## Si(100)-(2×1), with one H on each dimer atom, reaction Si-H* + SiH2(NMe2)2 → Si-SiH2(NMe2)* + HNMe2 (ligand exchange on a hydrogen-ended surface), 1.18 nm² cell
r2SCAN+rVV10 results
remark: its k-points omit Γ, so the gap may be too wide
E_HOMO (slab, vs. vacuum, before reaction): -5.25 eV
lowest unoccupied energy level of the starting slab with respect to vacuum: -3.56 eV
E_HOMO (slab, vs. vacuum, after reaction, any gas product removed): -5.00 eV

## beta-Ga2O3, Ga_i-Ca_Ga, defect charge +1, S = 1/2, Ga position (6 × O, d_avg = 2.00 Å), ~C1 point symmetry
PBEsol on HSE06 geometries results
remark: this charge is never the stable one
integrated spin density summed over all Ca sites: 0.00 electrons
integrated spin density summed over all Ga sites: 0.46 electrons
integrated spin density summed over all O sites: 0.54 electrons

## heavily phosphorus-doped ZnTe (F-43m, 1.1×10²¹ dopant atoms/cm³ on 6.25% of the tellurium sites), periodic neutral dopants, pristine r2SCAN+rVV10 cell
r2SCAN results
remark: not checked against measurements
SOC-induced change in E_VBM − EF (undoped host, rigid-band approximation, same hole concentration): 0.173 eV

## ordered Hf0.5Zr0.5O2 (space group Pc), N_O center, 2Hf+1Zr-coordinated O site (mean 2.11 Å), net spin polarization 1 μB in the +2 charge state and 0 μB in the +1 charge state, +2 state taken in its metastable configuration
HISS results
remark: such values missed their lab check
FWHM at 0 K of the luminescence from electron capture by a centre of charge +2: 0.59 eV

## CH3CH2O on chd-precovered Ru(0001) (1.9 chd/nm²), 1.59 nm² cell, chd: 1,3-cyclohexadiene
rev-vdW-DF2 results
net atoms-in-molecules (AIM) charge of the adsorbate: -0.52 e
change in work function due to adsorption: -0.20 eV
highest harmonic wavenumber of the adsorbate: 3001 1/cm

## Pt_Zr defect 4.6 Å beneath the Si-terminated (021) surface of ZrSi2, axes c < a < b, Pt relaxes off the site
RPBE on rescaled rev-vdW-DF2 geometries results
remark: the same calculation in rev-vdW-DF2 missed its lab check on pure metals
E_sub (Pt replacing Zr, solid Pt and Zr as references): 2.56 eV

## amorphous indium gallium zinc oxide with an atomic ratio of In:Ga:Zn = 1:4:1, Ga atom (neighbours O at 1.84, 1.88, 1.94 and 1.94 Å; nearest metal Ga at 3.17 Å; 1.95 Å from the defect) at an O vacancy (charge +2; the missing O was bonded to 2 Ga and 2 Zn; nearest metals Ga at 2.0 Å, Zn at 2.4 Å, Ga at 2.8 Å, Zn at 2.9 Å and Zn at 3.3 Å)
r2SCAN results
remark: such values missed their lab check; a learned potential made the glass
nuclear quadrupole coupling constant C_Q of ⁷¹Ga: 41.9 MHz
electric-field-gradient (EFG) asymmetry η: 0.17

## GeH4/β-Si3N4(0001) adsorption system, bare surface, non-dissociative adsorption, θ = 0.67 nm⁻²
r2SCAN+rVV10 results
remark: the surface is metastable, as it has a lower form; at best metastable, as a reacted form is lower in r2SCAN+rVV10
surface preparation energy (distortion to the adsorption geometry): 0.19 eV
energy cost of distorting the adsorbate from its free geometry to its adsorbed geometry: 0.25 eV
interaction energy (E_int) of the distorted fragments, adsorbate and surface: -1.43 eV
nonlocal dispersion contribution to the adsorption energy: -0.21 eV
change in zero-point energy upon adsorption: 0.06 eV
highest harmonic vibrational frequency of the adsorbate: 2257 1/cm

## Ni(CH2CHCH2)2* decomposition to Ni(CH2CHCH2)(CH2CHCH)* + H* over Al/Ni-terminated NiAl(110) with 22.4 atoms/nm² of predeposited nickel, lateral cell area: 0.94 nm²
harmonic transition-state theory on RPBE//rev-vdW-DF2 results
remark: the surface itself rearranges; the layer rearranges into a higher form than its reference, and a lower one may exist; an adsorbed state may be short-lived; may be too fast, as any rise to the separated fragments isn't counted
log10 of the forward rate coefficient in s⁻¹ at 200 °C: -1.1
log10 of the forward rate coefficient in s⁻¹ at 300 °C: 1.2
log10 of the forward rate coefficient in s⁻¹ at 400 °C: 2.8

## F-covered GaAs(110) at a coverage of 8.9 F atoms/nm², starting from the clean surface, removal of one surface atom as AsF3(g), A = 1.35 nm² per surface cell
rev-vdW-DF2//r2SCAN+rVV10 results
remark: not checked against measurements; a rebuilt layer, which a real surface needn't reach; an upper bound
energy required for removal at the least strongly held site found, any ligands being taken from the surface: 2.95 eV

## a free-standing (-111) film of 6 cation layers cut from monoclinic (P21/c) ZrO2, bare, doped with 1 Ce for Zr per 44 Å² cell, dopants in the outermost cation layer
r2SCAN+rVV10 results
remark: not checked against measurements
mean Ce ECoN: 5.3
mean Ce bond distance: 2.230 Å
average Bader charge of Ce: 2.37 e
mean change in the vectors of bonds distant from the dopant sites: 0.00 Å

## (110) ZnF2, ligand transfer F* + SiCl3(CH3) → Cl* + SiFCl2(CH3), which hands Cl to a top Zn atom (originally bonded to 5 F), A = 1.65 nm² per surface cell
r2SCAN+rVV10 results
remark: this method missed its lab check on barriers
activation barrier relative to the adsorbed state: 0.80 eV
ΔETS (relative to the separated reactants): -0.24 eV
reverse reaction barrier with the products still adsorbed: 1.05 eV

## amorphous indium gallium zinc oxide with an atomic ratio of In:Ga:Zn = 3:2:1, Ga atom (bonded to 4 O; 3.55 Å from the defect) at an O vacancy holding two H (charge +2; as one H on metal and a hydroxyl; the missing O was bonded to 2 In and 2 Ga; nearest metals Ga at 1.7 Å, In at 2.3 Å, In at 2.4 Å, Ga at 2.6 Å and In at 3.5 Å)
r2SCAN results
remark: not checked against measurements; a learned potential made the glass; without the cell's charged background, about 0.2 eV higher per unit of positive charge; with the core hole its sign may differ
ΔEB(Ga 1s, initial state) with respect to the pristine-film Ga average: 0.72 eV
initial-state ΔBE(Ga 1s) vs. the same atom without the defect: 0.46 eV

## Si dangling bond with one O and two C back-bonds close to the interface between a SiO2 overlayer and 3C-SiC(001), 0.8 Å into the 3C-SiC from interface 1, total charge 0, reaction: Si• + H2O → Si-OH + H
RPBE + transition-state theory with a kT/h prefactor results
remark: one path at one site in one model; the bonds that change differ from those named; a higher saddle may be missing; more than one step, with one saddle converged; not checked against measurements
log10 of the zero-point-energy-corrected forward reaction frequency in Hz (s⁻¹) at 125 °C: -16.4
log10 of the zero-point-energy-corrected forward reaction frequency in Hz (s⁻¹) at 400 °C: -4.2

## surface reaction SiF3(a) → SiF2(a) + F(a) on the Si termination of HfSi(210) (unit cell axes b < c < a)
harmonic transition-state theory on rev-vdW-DF2 results
remark: this method missed its lab check on barriers
log10 of the forward rate coefficient in s⁻¹ at 200 °C: 10.3
log10 of the forward rate coefficient in s⁻¹ at 300 °C: 10.8
log10 of the forward rate coefficient in s⁻¹ at 400 °C: 11.1
log10 of the site-normalized backward rate constant in s⁻¹ at unit coverages, 300 °C: 10.3

## Me3In on the clean (100) face of TaC, non-dissociative adsorption, θ = 0.78 nm⁻²
r2SCAN+rVV10 results
shortest C-Ta bond length between adsorbate and surface: 2.77 Å
shortest In-C bond length between adsorbate and surface: 2.35 Å
largest change in In-C bond length on adsorption: 0.064 Å